formula; symmetry; system; functional; remark; result
RuCo2Cu intermetallic; Cm; +1.5% biaxial strain parallel to (100); SevenNet-0 (machine-learned potential); -; "energy relative to the unstrained structure 4.601 meV per atom; mean biaxial stress (tension positive) 4.004 GPa"
α-titanium nitride bromide; -; uniaxially strained by -1.5% along [001]; PBE+D3(BJ); -; "energy relative to the unstrained structure 0.516 meV per atom; σ_uniaxial (tensile > 0) -0.526 GPa"
BST 50/50; P4mm; -2% biaxial strain parallel to (110); rigid-ion Morse (force field); doubtful; "energy relative to the unstrained structure 11.39 meV per atom; mean biaxial stress (tension positive) -7.547 GPa"
Sr2NbTiO6 (strontium niobium titanium oxide); P4/mmm; under biaxial strain of +4.5% in the (001) plane, other dimensions fixed; PET-OMAD-S (machine-learned potential); -; "energy relative to the unstrained structure 60.43 meV per atom; mean biaxial stress (tension positive) 15.51 GPa"
strontium hafnium oxide; Imma; under uniaxial strain of +1% in the [100] direction, other dimensions fixed; PET-MAD-S 1.6 (machine-learned potential); -; "energy relative to the unstrained structure 1.236 meV per atom; σ_uniaxial (tensile > 0) 2.870 GPa"
Ba2ZrSnO6 (barium zirconium tin oxide); P4/mmm; -1.5% biaxial strain parallel to (100); GGA-PBEsol; -; "energy relative to the unstrained structure 7.597 meV per atom; mean biaxial stress (tension positive) -5.545 GPa"
C54 titanium disilicide; -; uniaxially strained by +2% along [001]; PET-OMAD-S (machine-learned potential); -; "energy relative to the unstrained structure 5.493 meV per atom; σ_uniaxial (tensile > 0) 6.319 GPa"
wurtzite aluminium nitride; P63mc; under biaxial strain of -4.5% in the (11-20) plane, other dimensions fixed; MEAM (force field); -; "energy relative to the unstrained structure 73.67 meV per atom; mean biaxial stress (tension positive) -27.49 GPa"
InGaAlP3 (indium gallium aluminum phosphide); P3m1; +1% biaxial strain parallel to (0001); GFN1-xTB (tight binding); -; "energy relative to the unstrained structure 1.964 meV per atom; mean biaxial stress (tension positive) 1.350 GPa"
Cd2HgZnS4 (cadmium mercury zinc sulfide); P3m1; +0.8% biaxial strain parallel to (0001); Stillinger-Weber (force field); -; "energy relative to the unstrained structure 1.293 meV per atom; mean biaxial stress (tension positive) 1.077 GPa"
WMoGeSi3; P4mm; +2% biaxial strain parallel to (001); MACE-MPA-0 (machine-learned potential); -; "energy relative to the unstrained structure 18.16 meV per atom; mean biaxial stress (tension positive) 9.923 GPa"
Cs3BrI2; C2/m; +2% biaxial strain parallel to (010); SevenNet-l3i5+D3(BJ) (machine-learned potential); -; "energy relative to the unstrained structure 2.267 meV per atom; mean biaxial stress (tension positive) 0.376 GPa"
CuTlSe2; I-42d; +1.5% biaxial strain in the (001) plane, other dimensions held; GGA-PBEsol; -; "energy relative to the unstrained structure 3.834 meV per atom; mean biaxial stress (tension positive) 1.690 GPa"
CsCl-type RuSi; Pm-3m; -3% uniaxial strain along [110]; PET-MAD-S 1.6 (machine-learned potential); -; "energy relative to the unstrained structure 11.49 meV per atom; σ_uniaxial (tensile > 0) -10.04 GPa"
ordered Si0.5Ge0.5; P21/m; under biaxial strain of +2.4% in the (001) plane, other dimensions fixed; GGA-PBE; -; "energy relative to the unstrained structure 14.22 meV per atom; mean biaxial stress (tension positive) 4.085 GPa"
Cs2SnI6; Fm-3m; +1% uniaxial strain along [001]; r2SCAN meta-GGA; -; "energy relative to the unstrained structure 0.113 meV per atom; σ_uniaxial (tensile > 0) 0.097 GPa"
ordered AlSb0.75As0.25; Amm2; +1.6% biaxial strain parallel to (001); PET-OMAD-S (machine-learned potential); -; "energy relative to the unstrained structure 3.480 meV per atom; mean biaxial stress (tension positive) 1.249 GPa"
In2GaAlO6 (indium gallium aluminum oxide); P-6m2; uniaxially strained by +1% along [0001]; MACE-MPA-0 (machine-learned potential); -; "energy relative to the unstrained structure 0.758 meV per atom; σ_uniaxial (tensile > 0) 2.051 GPa"
Zn7S2Se5; R3m; +2.25% uniaxial strain along [0001]; DFT-LDA; -; "energy relative to the unstrained structure 3.733 meV per atom; σ_uniaxial (tensile > 0) 2.552 GPa"
SnSiGeO6; P1; -3% biaxial strain parallel to (001); rigid-ion Morse (force field); -; "energy relative to the unstrained structure 4.705 meV per atom; mean biaxial stress (tension positive) -1.587 GPa"
InAlO3; C2/m; +1.5% uniaxial strain along [001]; MACE-MPA-0+D3(BJ) (machine-learned potential); -; "energy relative to the unstrained structure 1.727 meV per atom; σ_uniaxial (tensile > 0) 3.099 GPa"
HfTi3O8; Pm; -2% biaxial strain in the (001) plane; PET-OMAD-S (machine-learned potential); -; "energy relative to the unstrained structure 2.041 meV per atom; mean biaxial stress (tension positive) -0.891 GPa"
ordered Mg0.6Zn0.4O; C2/m; +0.8% biaxial strain parallel to (001); PBE+D4; -; "energy relative to the unstrained structure 1.274 meV per atom; mean biaxial stress (tension positive) 2.232 GPa"
CoPd intermetallic; C2/m; +0.5% biaxial strain parallel to (100); PET-OMat-S (machine-learned potential); -; "energy relative to the unstrained structure 0.668 meV per atom; mean biaxial stress (tension positive) 1.390 GPa"
scandium monotelluride; P63/mmc; uniaxially strained by +2% along [0001]; AM05; -; "energy relative to the unstrained structure 1.521 meV per atom; σ_uniaxial (tensile > 0) 1.035 GPa"
Mg2TiSiO6; R3; uniaxially strained by -1.2% along [11-20]; PET-OMat-S (machine-learned potential); -; "energy relative to the unstrained structure 1.254 meV per atom; σ_uniaxial (tensile > 0) -3.475 GPa"
wurtzite gallium monoarsenide; -; -3% biaxial strain parallel to (0001); GFN1-xTB (tight binding); -; "energy relative to the unstrained structure 18.20 meV per atom; mean biaxial stress (tension positive) -4.312 GPa"
Ta2NbN3; P-6; -1.2% biaxial strain in the (0001) plane; GGA-PBE; -; "energy relative to the unstrained structure 6.733 meV per atom; mean biaxial stress (tension positive) -7.810 GPa"
BaGd; Pm-3m; +1% biaxial strain in the (001) plane; SevenNet-0 (machine-learned potential); -; "energy relative to the unstrained structure -1.214 meV per atom; mean biaxial stress (tension positive) -0.355 GPa"
ordered Hf0.75Ti0.25N; Pmm2; uniaxially strained by -0.75% along [001]; PET-OMat-S (machine-learned potential); -; "energy relative to the unstrained structure 0.878 meV per atom; σ_uniaxial (tensile > 0) -3.227 GPa"
Ba2ZrPbO6 (barium zirconium lead oxide); P4/mmm; under biaxial strain of +1% in the (110) plane, other dimensions fixed; GGA-PBE; -; "energy relative to the unstrained structure 2.725 meV per atom; mean biaxial stress (tension positive) 2.929 GPa"
Li2La2Ti3O10; I4/mmm; -2% biaxial strain in the (110) plane; PET-OMat-S (machine-learned potential); -; "energy relative to the unstrained structure 6.726 meV per atom; mean biaxial stress (tension positive) -4.675 GPa"